Computed values

## HfO2:Ca (Pca2₁, 3.12% cation-site substitution, 1.56% of O sites vacant for charge balance), ε = -1% (biaxial), (111) film, Hf31CaO63 SQS supercell, uniform P reversal, oxygen moving across the cation planes via a Pbcm structure
r2SCAN+rVV10 results
mean anion displacement relative to the cations: 0.675 angstrom
path-averaged dynamical charge of the anion: -2.02 e

## bare Ru(0001), HfCl4 adsorbed on a full inhibitor layer of diethyl disulfide (bound by Et2S2 → 2 C2H5S*; 2.5 per nm²), 1.57 nm² cell
r2SCAN+rVV10 results
remark: it binds more strongly between the inhibitors; the inhibitors move aside, over an unknown barrier
shortest adsorbate–surface Cl–Ru distance (Cl of the adsorbate, Ru of the surface): 2.58 angstrom
minimum Hf(molecule)–S(inhibitor) distance: 2.65 angstrom
precursor Hf height relative to the top of the undisturbed layer (highest heavy atom): 0.2 angstrom
net Bader charge on the adsorbed molecule: -0.18 e

## gas-phase dissociation Si(NMe2)(OH) → Si(OH) + NMe2
PBE0-D3(BJ)//ωB97X-D3(BJ) results
remark: not checked against measurements
BDE(0 K): 3.86 eV

## vacuum-separated Hf0.5Zr0.5O2 (011) slab containing 8 cation planes and constructed from the non-centrosymmetric orthorhombic structure (space group Pca2_1), spontaneous polarization along c, Hf and Zr on alternating atomic planes, 2:1 F-for-O exchange, 2 O replaced per 37 Å² of each surface
r2SCAN+rVV10 results
remark: not checked against measurements
mean Bader charge of the cations in cation layer 7 from the face the polarization points toward: 2.69 e
mean Bader charge of the cations in cation layer 8 from the face the polarization points toward: 2.71 e

## gas-phase reaction BH2I → BHI + H
a collision-limit estimate on ωB97M(2)//PBE0-D3(BJ) with Lindemann falloff results
remark: not checked against measurements
common logarithm of an upper bound to k in s⁻¹ at 300 °C, N2 bath gas at 100 Pa: -27.5

## gas-phase dissociation HfEt(NMe2)3⁻ → HfEt(NMe2)2⁻ + NMe2
ωB97M-V//ωB97X-D3(BJ) results
remark: not checked against measurements; the ion is at best metastable
ΔE_diss(0 K): 3.39 eV

## bixbyite yttrium oxide, C-for-Y substitution (CY), 24d site, 6-fold O coordination, mean distance 2.28 Å
G0W0 from r2SCAN + r2SCAN relaxation energies results
remark: the host's gap may be too narrow; not converged with the cell's size; not checked against measurements
(+/-) defect level above the top of the valence band: 3.83 eV

## amorphous In-Zn oxide (In:Zn = 1:1), H atom (neighbours In at 1.81 Å (which has 4 O); nearest O at 2.62 and 2.73 Å) at interstitial H (charge -1; as H on metal; nearest metals In at 1.8 Å, Zn at 2.3 Å, Zn at 2.6 Å, Zn at 2.7 Å and In at 3.2 Å)
r2SCAN results
remark: such values missed their lab check, which had only other elements; a learned potential made the glass; usually not the lowest form at this charge
C_Q(²H): 0.045 MHz
electric field gradient asymmetry parameter: 0.12

## zinc-blende SiGe [F-43m], interstitial Br, an ordered alloy, in the lowest form on its migration path
DD-r2SCAN results
remark: a rival form or path lies close; not checked against measurements
relaxation volume ΔV_rel of the +1 charge state, Fermi energy at the valence band edge: 28.4 Å3
V_rel (q = +1, E_F = CBM): 25.7 Å3

## an adatom of Se on the Se face on free-standing monolayer WSSe (Janus 2H)
rev-vdW-DF2 results
equilibrium charge state at midgap: 0.00 e

## amorphous In-Ga-Zn oxide (In:Ga:Zn = 2:1:1), In atom (bonded to 6 O at 2.03 to 2.22 Å), defect-free, quenched sample 3
LAK on r2SCAN geometries results
remark: such values missed their lab check, which had only other elements; a learned potential made the glass
C_Q(¹¹⁵In): -117 MHz

## low-density a-InGaZnO4 (ρ = 5.53 g/cm³), O atom (bonded to 1 Ga and 3 Zn; 3.66 Å from the defect) at an O vacancy holding two H (charge 0; as two H on metals; the missing O was bonded to 1 Ga and 2 Zn; nearest metals Zn at 1.7 Å, Ga at 2.2 Å, Zn at 2.6 Å, Zn at 3.3 Å and Ga at 3.7 Å)
r2SCAN results
remark: such values missed their lab check; a learned potential made the glass; includes a lasting rearrangement of the glass
¹⁷O quadrupole coupling C_Q (eQV_zz/h): 2.17 MHz
electric field gradient asymmetry parameter: 0.49

## pristine RuAl (110) facet, Mg atom (in C5H5Mg; bonded to 5 C, and to 2 Ru and Al of the surface) of reacted MgCp2 (split into C5H5Mg (on Al and Ru) and C5H5 (on Ru)), adsorbed at an areal density of 1.00/nm²
RPBE ΔSCF on r2SCAN+rVV10 geometries results
remark: not checked against measurements; other products may be lower
core-level Mg 2p3/2 binding-energy shift (relative to Mg bonded to 10 C in gaseous MgCp2, after adding the adsorbate-free surface's work function): -2.38 eV

## beta-silicon nitride, interstitial Ta atom (Ta_i), charge +1, spin 1, about S6 symmetry, nucleus: Si with 4 N at 1.71 to 1.77 Å, 2.82 Å from the atom with the most spin, mean of 6 alike
HSE06 results
remark: the isotropic part lacks core polarization
isotropic HFCC of ²⁹Si: 0.73 MHz
axial spin-dipolar term b of the ²⁹Si A-tensor (A∥ = a_iso + 2b): -0.48 MHz

## diamond cubic silicon [Fd-3m, #227], C–F complex (C_i–F_i), ground-state structure at each charge state q
r2SCAN results
relaxation volume of the defect with charge 0: 16.0 Å3
lowest (most negative or least positive) strain derivative of the formation energy among defect orientations, (001) biaxial tension, q = 0: -196 meV/%
(dE_f/dε_∥)_max over orientations, (001) biaxial strain, tension positive, q = 0: 26 meV/%
dE_f/dε for uniaxial stress ∥ [110] (ε > 0 in tension, q = 0, min. over orientations): -116 meV/%
highest slope of formation energy vs. tensile strain among defect orientations, uniaxial stress along [110], charge 0: 53 meV/%

## interstitial O atom in the vicinity of the a-HfO2/a-InGaZn4O7 interface, site in a-HfO2 at 1.2 Å from interface no. 1, bound to 2 O in the +2 state and to 2 Hf plus 1 Zn in the -2 state
HSE06 results
remark: one site in one model; a metastable level; the glass itself may hold the carrier; includes a wider rearrangement of the stack; the defect moves or rebonds away from this site; this method missed its lab check
-1/-2 CTL referenced to the VBM of amorphous InGaZn4O7: 1.71 eV
E_c − E(-1/-2), amorphous InGaZn4O7: 0.77 eV
-1/-2 CTL referenced to the VBM of amorphous HfO2: 1.45 eV
E_c − E(-1/-2), amorphous HfO2: 4.11 eV

## amorphous ternary oxide containing indium and gallium in a mole ratio of 1 to 1, O atom (bonded to 3 In and 1 Ga; 3.30 Å from the defect) at an O vacancy holding one H (charge +1; as H on metal; the missing O was bonded to 1 In and 2 Ga; nearest metals Ga at 1.8 Å, Ga at 2.2 Å, In at 2.5 Å, Ga at 2.8 Å and In at 3.6 Å)
HSE06 on r2SCAN geometries results
remark: such values missed their lab check; a learned potential made the glass
¹⁷O quadrupole coupling C_Q (eQV_zz/h): 3.35 MHz

## reaction SiFBrI(g) + e⁻ → SiBrI⁺(g) + F(g) + 2e⁻
PBE0-D3(BJ)//ωB97X-D3(BJ) results
remark: not checked against measurements
thermochemical onset at 0 K: 13.48 eV

## gas-phase ion-pair dissociation e⁻ + SO2Cl → SO2⁺ + Cl⁻ + e⁻
r2SCAN-D4//ωB97X-D3(BJ) results
remark: not checked against measurements
thermochemical onset at 0 K: 9.33 eV

## (100) 180° domain wall in orthorhombic Pca21 HfO2, tetragonal distortion pattern preserved, polar layers aligned, strain perpendicular to the polar axis of 0% along a and +3% along b
HSE06 on r2SCAN+rVV10 geometries results
remark: not checked against measurements
domain wall formation energy (DWE): 158 mJ/m²
coherent domain-wall motion barrier per step, with O kept in its cation tetrahedron: 137.3 mJ/m²

## WH2Cp2 adsorbed on W(110)
detailed balance with unit sticking on rev-vdW-DF2 results
remark: this method missed its lab check on binding energies; some starts fell apart, so it may be short-lived
base-10 logarithm of the desorption rate constant in s⁻¹ at 200 °C: -36.2
base-10 logarithm of the desorption rate constant in s⁻¹ at 300 °C: -26.7
base-10 logarithm of the desorption rate constant in s⁻¹ at 400 °C: -20.1

## Ag adatom on free-standing O-doped 1H-WS2 monolayer (one upper-face S replaced by O), binding site reached from above, in-plane periodic sheet, 81 atoms per cell excluding the adatom
r2SCAN+rVV10 results
HOMO energy relative to the vacuum level on the atom's side: -4.46 eV
lowest unoccupied molecular orbital (LUMO) energy with respect to the vacuum on the atom's side of the sheet: -3.99 eV

## gas-phase dissociation of the weakly bound complex CHCl2I⁻ into CHClI and Cl⁻
ωB97M-V//ωB97X-D3(BJ) results
remark: not checked against measurements
ΔE_diss(0 K): 1.11 eV

## aqueous cleavage of the Si-O bond of Si(OH)2-O in the ring Si(OH)2O(SiH2O)2 (a cluster model of strained SiO2) by water, 3 additional explicit water molecules, pure water, associative mechanism
LC-ωPBE-D3(BJ)/SMD//B3LYP-D4 results
remark: this method missed its lab check; in ωB97M-V/SMD it lies below a neighboring minimum, so is no barrier from that side
relative Gibbs energy of TS2 (2 H transfers, 25 °C, separated reactants = 0): 74.1 kJ/mol
relative Gibbs energy of TS3 (Si-O scission and H transfer, 25 °C, separated reactants = 0): 79.1 kJ/mol